Relaxed structures from a DFT study of the aqueous cleavage of the Si-O bond of Si(OSiH3)F2-OSiH3 (a cluster model of SiO2) by OH⁻; no further explicit waters

They can include metastable forms and fragments. Learned potentials proposed many of the starting structures.

The reactants' complex (2 F, 7 H, 3 O and 3 Si atoms, charge -1, singlet), relaxed in B3LYP-D4 in a continuum of water:
15
pbc="F F F"
F 0.308 0.445 -2.994
Si -0.123 0.557 -1.459
F -1.059 1.85 -1.414
O -0.964 -0.737 -1.082
Si -1.603 -1.934 -0.132
O 1.183 0.808 -0.588
Si 2.206 0.671 0.707
O -1.249 1.318 2.007
H -1.719 -3.146 -0.972
H -2.937 -1.505 0.339
H -0.699 -2.182 1.012
H 3.568 0.459 0.169
H 2.152 1.927 1.485
H 1.796 -0.482 1.536
H -0.858 1.95 1.388

The products' complex (2 F, 7 H, 3 O and 3 Si atoms, charge -1, singlet), relaxed in B3LYP-D4 in a continuum of water:
15
pbc="F F F"
F 0.255 1.419 2.99
Si -0.052 1.466 1.398
F 0.773 2.794 0.958
O 0.769 0.215 0.761
Si 2.148 -0.313 0.034
O -2.502 -0.05 -0.744
Si -1.551 -1.257 -1.321
O -1.57 1.524 1.057
H 2.386 0.449 -1.215
H 1.98 -1.75 -0.275
H 3.3 -0.129 0.95
H -0.335 -0.74 -2.004
H -2.361 -2.011 -2.311
H -1.113 -2.192 -0.251
H -2.127 0.575 -0.027

An intermediate (2 F, 7 H, 3 O and 3 Si atoms, charge -1, singlet), relaxed in B3LYP-D4 in a continuum of water:
15
pbc="F F F"
F 0.059 0.268 -1.157
Si 1.084 -0.319 0.159
F 2.101 -0.884 1.395
O 0.734 1.059 1.036
Si -0.235 2.358 0.761
O 0.074 -1.636 0.348
Si -1.353 -2.062 -0.347
O 2.382 -0.363 -0.9
H -1.656 1.966 0.589
H -0.132 3.23 1.958
H 0.202 3.14 -0.423
H -1.213 -2.321 -1.802
H -1.788 -3.321 0.309
H -2.404 -1.036 -0.133
H 2.145 -0.078 -1.794
